compound	symmetry	case	method	remark	result
freestanding (100)-oriented HfO2 thin film 2 cation layers thick, cut from the ferroelectric orthorhombic Pca2_1 phase	-	polar axis c, with 2 H2O taken up on each face per 25 Å² cell	PBEsol on r²SCAN+rVV10 geometries	not checked against measurements	energy relative to the bulk monoclinic (P21/c) phase and free H2O at 0 K -83.4 meV per cation; energy of the crystal that it was cut from relative to the bulk monoclinic (P21/c) phase 60.0 meV per cation
tetragonal SrTiO3	I4/mcm	Cu on Ti's site, charge -2, spin 1/2, about C1 symmetry, nucleus: O with 1 Ti at 1.80 Å, 1 Cu at 2.07 Å and 4 Sr at 2.60 to 2.87 Å, 2.07 Å from the atom with the most spin	r²SCAN on HSE06 geometries	some of the distortion may be the host's own	quadrupole coupling eQVzz/h of ¹⁷O -0.90 MHz; net spin on the atom (in its Voronoi cell) 0.030 electrons
amorphous Ta2O5 with 4.7 OH per 100 Å² of surface	-	reaction RuCpEt(CO)2 → Ru(C5H5)Et(CO)* + CO (RuCpEt(CO)2 = dicarbonyl(cyclopentadienyl)(ethyl)ruthenium), 1.27 nm² cell	r²SCAN+rVV10	this method missed its lab check on barriers; one patch of a glass that a learned potential made; the saddle may be that of another motion; the slab has a lower form	activation barrier (from the adsorbed state) 2.16 eV; transition-state energy (relative to the separated reactants) 1.01 eV
P21/c-phase Hf0.5Zr0.5O2 with an uncompensated oxygen-vacancy concentration of 1.56% of oxygen sites	-	clamped to the polar phase's (111) plane at +2% biaxial strain, in its own lowest orientation, one quasi-random Hf16Zr16O63 cell	r²SCAN+rVV10	not checked against measurements	shortest edge of the pseudocubic cell 4.952 Å; middle edge of the pseudocubic cell 5.101 Å; longest edge of the pseudocubic cell 5.322 Å
Ta((CH3)3CN)(N(CH3)2)2 adsorbed on N-terminated ε-TaN(10-11)	-	-	rev-vdW-DF2	-	shortest bond from adsorbate Ta to surface N 2.16 Å; shortest bond from adsorbate Ta to surface Ta 2.78 Å; shortest bond from adsorbate N to surface Ta 2.07 Å; longest C-C bond length within the adsorbate 1.54 Å; longest Ta-N bond length within the adsorbate 2.19 Å; longest C-N bond length within the adsorbate 1.50 Å
wurtzite ZnO	P63mc	Cu on Zn's site next to N on O's site, charge +2, spin 1, about Cs symmetry, nucleus: O with 1 N at 1.36 Å and 2 Zn at 2.11 Å, 1.36 Å from the atom with the most spin	r²SCAN on HSE06 geometries	in a test radical the isotropic part was over 25% off the all-electron value	isotropic ¹⁷O hyperfine coupling a -21.5 MHz; axial ¹⁷O hyperfine coupling b (A∥ = a + 2b) -12.0 MHz
gas-phase reaction Li(acac) + H2O → Li(OH) + Hacac	-	acac: acetylacetonato	CCSD(T)//PBE0-D3(BJ)	not checked against measurements	reaction enthalpy at 298 K 145.6 kJ/mol
perovskite (SrTiO3)_8 containing 4 substitutional Ca at Sr positions	-	one quasi-random cell, (110) film clamped to the lattice of SrRuO3, space group Pm, pseudocubic axes a ≤ b	LDA	not checked against measurements; the perovskite cell's tilts and polarity may come from its cation order; functionals give different space groups; for one orientation of the dopants; omits the quantum motion that keeps real SrTiO3 non-polar; includes local shifts around the defects	mean polar displacement of Ti along a 0.026 Å; mean polar displacement of Ti along b 0.137 Å; mean polar displacement of Ti along c 0.000 Å
ordered Hf0.5Zr0.5O2	P-1	Ge_Zr, an ordered alloy	r²SCAN with HSE06 band edges	the host's gap may be too narrow; the carriers probably lie mostly on the host's atoms	transition level above valence band (0/-2) 3.69 eV; transition level below conduction band (0/-2) 1.68 eV
bare (111) face of platinum	-	reaction EtOH → C2H5O* + H* (by C-H scission; EtOH = ethanol), 1.07 nm² cell	optB88-vdW//r²SCAN+rVV10	r2SCAN+rVV10 missed its lab check on barriers; its electronic state is in doubt	activation barrier (from the adsorbed state) 0.66 eV; transition-state energy (relative to the separated reactants) -0.04 eV
F/a-Al2O3 at 7.2 F atoms nm⁻²	-	surface Al atom (bonded to 2 F and O, and to F of the adsorbate; 0.1 Å above the adsorbate-free surface's top heavy atom) beside reacted SiF4 (split into F3Si (on Al, F and O) and F (on Al)), coverage 0.90 per nm²	r²SCAN ΔSCF on r²SCAN+rVV10 geometries	its lab check passed, but had no case like this; one small patch, and a learned potential made the glass; the surface is metastable, as it has a lower form; other products may be lower	core-level Al 2p3/2 binding-energy shift (relative to the substrate's own line) -0.11 eV; initial-state part of the Al 2p3/2 shift (relative to the substrate's own line) -1.06 eV; final-state (screening) part of the Al 2p3/2 shift (relative to the substrate's own line) 0.95 eV
aqueous reaction SiF3-N(SiH3)2 + H2F3⁻ (Si–N scission, SiN_x cluster model)	-	3 further explicit waters, etchant at 1 mol/L, associative path	ωB97M-V/SMD//B3LYP-D4	this method missed its lab check	electronic energy of the reactant complex relative to the separated reactants -40.7 kJ/mol; electronic energy of the first transition state relative to the separated reactants (Si-F forms) -42.6 kJ/mol; electronic energy of the first intermediate relative to the separated reactants (adduct) -91.8 kJ/mol; electronic energy of the second transition state relative to the separated reactants (Si-F forms and H transfer) -68.3 kJ/mol; electronic energy of the second intermediate relative to the separated reactants (adduct) -94.8 kJ/mol; electronic energy of the third transition state relative to the separated reactants (3 H transfers) -77.8 kJ/mol
amorphous Ga-Zn oxide (Ga:Zn = 1:5)	-	O atom (bonded to 1 Ga and 2 Zn; 3.53 Å from the defect) at interstitial H (charge -1; as H on metal; nearest metals Zn at 1.6 Å, Zn at 1.8 Å, Zn at 2.6 Å, Ga at 2.9 Å and Zn at 3.2 Å)	r2SCAN	not checked against measurements; a learned potential made the glass; usually not the lowest form at this charge; without the cell's charged background, about 0.2 eV higher per unit of positive charge; with the core hole its sign may differ	initial-state O 1s binding-energy shift (relative to its element's mean in the defect-free film) -0.75 eV; initial-state O 1s binding-energy shift (relative to the same atom without the defect) -0.17 eV
adsorbate-free Ir (111) facet	-	C atom (in C14H17Ru; bonded to H and 2 C, and to Ir of the surface; one of 2 alike) of reacted Ru(EtCp)2 (split into C14H17Ru (on Ir) and H (on Ir)), coverage 0.98 per nm²	RPBE ΔSCF on r²SCAN+rVV10 geometries	not checked against measurements; other products may be lower	core-level C 1s binding-energy shift (relative to C bonded to H, 2 C and Ru in gaseous Ru(EtCp)2, 1.43, 1.43 and 2.18 Å from its heavy neighbours, after adding the adsorbate-free surface's work function) -0.32 eV
amorphous Si3N4 with 4.3 NH2 and 4.3 NH per nm²	-	tetrakis(dimethylamido)hafnium adsorbed on a full inhibitor layer of methanesulfonic acid (bound by MeSO3H + NH2* → CH3SO3* + NH3; 3.4 per nm²), less one molecule per cell,, 1.16 nm² cell, gas at 10 Pa	transition-state theory on optB88-vdW//r²SCAN+rVV10	not checked against measurements; one patch of a glass that a learned potential made; the slab has a lower form; with estimated vibrations	log10 of the equilibrium fractional coverage by the intact molecule, ignoring reactions (250 °C) -9.8
Cp/NiSi(111) (Ni/Si-terminated)	-	1.54 nm² cell	rev-vdW-DF2	not checked against measurements	mean formation energy per adsorbate (0.6 per nm², against CH4(g) and H2(g)) 4.24 eV; mean formation energy per adsorbate (1.3 per nm², against CH4(g) and H2(g)) 4.28 eV; mean formation energy per adsorbate (1.9 per nm², against CH4(g) and H2(g)) 4.32 eV; mean formation energy per adsorbate (2.6 per nm², against CH4(g) and H2(g)) 4.35 eV